Computed values

## Ti4Si3Ge in P2/m, neutral Ti-on-Si antisite (site 3 of 3), 32-atom cell, from the pure elements
r2SCAN results
formation energy: 0.51 eV

## ordered In<sub>0.5</sub>Al<sub>0.5</sub>N in Pna2<sub>1</sub>, #33, (010)-oriented surface, thickness t = 10.0 Å
HSE06 results
computed smallest direct gap: 2.448 eV
measured: In0.5Al0.5N (alloy, wurtzite, P63mc): optical gap 2.56 eV (film, sputtered on sapphire, degenerate n-type 10^20-10^21 cm-3, Burstein-Moss shifted)

## AgF<sub>2</sub> (silver difluoride), slab model of the (010) surface, approximately 11 Å thick
PBEsol results
computed band gap: 0.00 eV

## NbRhPtCu in I-4m2, #119, (100)-oriented surface, thickness t = 3.9 Å
vdW-DF3-opt1 results
density of states within about 0.2 eV of the Fermi level: 0.510 states/eV per atom

## Ta2CoIrGe2 in Pmc21
LAK results
density of states within about 0.4 eV of the Fermi level: 0.349 states/eV per atom

## ordered InP<sub>0.75</sub>Sb<sub>0.25</sub> in P1, #1
HSE06 results
computed widest gap near the Fermi level: 0.481 eV
computed gap between filled and empty levels: 0.481 eV

## ordered Rb<sub>0.5</sub>Li<sub>0.5</sub>Cl in Cmcm, #63
r2SCAN results
computed widest gap near the Fermi level: 5.907 eV
computed gap between filled and empty levels: 5.907 eV

## IrNi<sub>2</sub> in I4/mmm, #139, Cu<sub>Ni</sub>, 1/18 substitution
r2SCAN results
lattice constant a: 2.630 Å
lattice constant c: 10.27 Å
mean distance from the doped site to its 12 nearest neighbours: 2.564 Å
change in volume per atom: 0.349 %